Simulation summary

According to DD-PBE0 on HSE06 geometries, Pd on Si's site in 4H-SiC (P63mc) (4H polytype, charge 0, spin 1, on the hexagonal site of Si, about Cs symmetry, nucleus: C with 3 Si at 1.85 Å and 1 Pd at 2.08 Å, 2.08 Å from the atom with the most spin) (remark: the ground state is unsure) has a ¹³C isotropic hyperfine parameter a_iso of 20.8 MHz, a dipolar part of the ¹³C hyperfine interaction, (A∥ − A_iso)/2 of 14.2 MHz and a spin density integrated over the atom's Voronoi cell of 0.323 electrons. According to r2SCAN on HSE06 geometries, Ge on C's site next to S on C's site in C (Fd-3m) (charge -1, spin 1/2, about Cs symmetry, nucleus: C with 4 C at 1.51 to 1.59 Å, 4.17 Å from the atom with the most spin, mean of 2 alike) (remark: in a test radical the isotropic part was over 25% off the all-electron value) has a ¹³C isotropic hyperfine parameter a_iso of 22.2 MHz and a dipolar part of the ¹³C hyperfine interaction, (A∥ − A_iso)/2 of -0.38 MHz.